## AlBN2, (010) film, about 10 Å thick (on the ordered crystal's own axes)
PBE+D4 results
EA: 3.1 eV

## Sc2AlN3 (Immm), (001) surface, 9.2 Å film
DFT-LDA results
EA: 2.8 eV